Calculated properties

## gaseous Ga(SH), name: (sulfanyl)gallium
G0W0@ωB97X-D3(BJ)//ωB97X-D3(BJ) results
remark: not checked against measurements
ionization energy of occupied level 2, counted from the highest, degenerate levels grouped: 9.6 eV
ionization energy of occupied level 3, counted from the highest, degenerate levels grouped: 12.7 eV
ionization energy of occupied level 4, counted from the highest, degenerate levels grouped: 14.0 eV
ionization energy of occupied level 5, counted from the highest, degenerate levels grouped: 21.8 eV
ionization energy of occupied level 6, counted from the highest, degenerate levels grouped: 26.6 eV